DFT results

Formula, Space group, System, Method, Remark, Result
Ni5Ag3, Cmmm, on the lattice of Pd5Ag3, PBEsol+SOC, doubtful, density of states within about 0.2 eV of the Fermi level 1.718 states/eV per atom
ordered SrAs0.25P2.75, P1, -, optB88-vdW, -, volume 24 Å³/atom
Nb3MoRu2, Cmmm, -0.75% biaxial strain in the (001) plane, DFT (r2SCAN), -, calculated band gap 0.0 eV
magnesium selenide, Cm, -, WC, -, volume 27 Å³/atom
Ba2YAgO4, P4/mmm, -, hybrid DFT (HSE06), -, lowest optical phonon at the zone centre (negative if imaginary) -44.37 cm⁻¹
CdHgZnTe3, P3m1, -, DFT (r2SCAN), -, calculated band gap 0.5 eV
Zr3Co6AlIn2, Immm, -, PET-OMat-S (machine-learned potential), -, volume 15 Å³/atom
SbAsSSe2, C2/m, -, r2SCAN+rVV10+SOC, -, volume 24 Å³/atom
InGaPSb, R3m, on the lattice of InGaAsSb, WC, -, calculated band gap 0.0 eV
NaLi2MoF6, R-3, -1.5% uniaxial strain along [0001], MACE-MPA-0 (machine-learned potential), -, "energy relative to the unstrained cell 0.753 meV/atom; uniaxial stress, positive in tension -1.198 GPa"
ordered Mg0.5Zn0.5Te, Pmc2_1, +1.2% biaxial strain in the (100) plane, hybrid DFT (HSE06), -, calculated smallest direct gap 2.430 eV
TiAg2, P6/mmm, -, DFT (PBEsol), -, energy of formation 0.0 eV/atom